Calculated properties

crystal  symmetry  case  theory  remark  result
K₂PbSn₂Se₄  C2/m, no. 12  -  GGA-PBEsol  -  shear modulus (VRH average) 11.57 GPa; Young's modulus (Voigt–Reuss–Hill average) 29.81 GPa; polycrystalline Poisson's ratio ν (Hill average) 0.288; speed of sound (longitudinal, polycrystalline) 2.753 km/s; S-wave velocity of the polycrystalline material 1.503 km/s
PtAg3  Pm-3m  Ni substituting for Pt, 1 in 8  HSE  -  density of states within about 0.4 eV of the Fermi energy 0.259 states/eV per atom
CuGe₂P₃  Imm2, no. 44  -  LDA  -  density of states within about 0.4 eV of the Fermi energy 0.117 states/eV per atom
Nb₂Co₂GaSb  I4̄2d, no. 122  -  vdW-DF  -  theoretical energy band gap 0.7 eV
TiAl3-type Pd₃In  -  antimony atom occupying a palladium lattice site (site 2 of 2), doped with 16.7% antimony  MS0  -  density of states within about 0.4 eV of the Fermi energy 0.383 states/eV per atom
Zr₃PtPd₂Al₃ (101̄0) surface  P6̄2m, no. 189  film 17.9 angstroms in thickness  GGA-PBEsol  -  work function Φ 3.7 eV
NbMo₃C₂N₂  P6̄m2, no. 187  neutral niobium-on-molybdenum antisite (next to 3 C and 3 N), cell size N_atoms = 32  r²SCAN  -  density of states within about 0.4 eV of the Fermi energy 0.255 states/eV per atom
AlB2-type ScB₂  P6/mmm, no. 191  lead atom occupying a scandium lattice site, doped with 12.5% lead  LDA  -  density of states within about 0.4 eV of the Fermi energy 0.310 states/eV per atom
V₂TiO₅ (010) surface  Cmcm, no. 63  film 9.6 angstroms in thickness  PBEsol+DMFT  -  long-time d-shell moment in the paramagnet (maximum over sites) 1.943 μB; max. instantaneous d moment 2.168 μB
ZnTiF₆  P3̄1c, no. 163  hafnium atom occupying a titanium lattice site, 1 out of 6  GGA-PBEsol  -  theoretical maximum bandgap in the neighbourhood of the Fermi energy 4.279 eV; theoretical energy separation between the highest filled and lowest empty states 4.279 eV
Y₃PdAg₂  P4/mmm, no. 123  platinum atom occupying a palladium lattice site, 1 out of 4  vdW-DF-C09  doubtful: it includes the strain energy of another functional's geometry  ΔE_sub -0.8 eV
ScZrP₂  R3̄m, no. 166  neutral missing zirconium atom, 52-atom cell, μ_i = μ_i(pure element)  GGA-PBEsol  -  defect formation energy 4.3 eV
Ca4Mg  I4/m  -  MEAM (force field)  -  volume 38 Å³ per atom
Y₂IrNi (110) surface  Amm2, no. 38  film 8.4 angstroms in thickness  HSE12  -  theoretical energy band gap 0.0 eV
FeNbGe₂  P4/nmm, no. 129  vanadium atom occupying a niobium lattice site, 1 out of 8  r²SCAN  -  unit cell dimension a 3.635 Å; lattice parameter c 9.187 Å; avg. dopant–NN distance (12 neighbors) 2.836 Å; relative change in volume per atom -0.843 %
CaRhGeSi₂  I4mm, no. 107  neutral missing calcium atom, cell size N_atoms = 25  GGA-PBEsol  -  density of states within about 0.4 eV of the Fermi energy 0.423 states/eV per atom
CaZrSiGeO₇  P1, no. 1  -  TASK  doubtful  electron effective mass m* 3.48 m0
Fr₃IrF₆  Fm3̄m, no. 225  neutral missing francium atom (12-fold site), cell size N_atoms = 40  r²SCAN  -  average outward movement of the atoms coordinating the defect site 0.285 Å; maximum host-atom displacement Δr_max 0.312 Å
ZrMnPt2  I4/mmm  -  PET-OMat-S (machine-learned potential)  -  volume 16 Å³ per atom
MgLa₂HfO₆ (112̄0) surface  R3̄, no. 148  film 11.4 angstroms in thickness  vdW-DF-C09  -  theoretical E_g (direct) 3.952 eV
Na₂CoSnO₄  P2/m, no. 10  bismuth atom occupying a tin lattice site, 1 out of 4  GW (G₀W₀@HSE06)  doubtful  theoretical maximum bandgap in the neighbourhood of the Fermi energy 1.827 eV
HfFe₄Pt  F4̄3m, no. 216  -  GGA-PBEsol  -  unit cell dimension a 6.752 Å
GeSiC  Cm  -  GGA-PBEsol  -  density of states within about 0.4 eV of the Fermi energy 0.184 states/eV per atom
Co₂Pt₃NiCuAu  P1̄, no. 2  -  MACE-MPA-0 (machine-learned potential)  -  B_0 204 GPa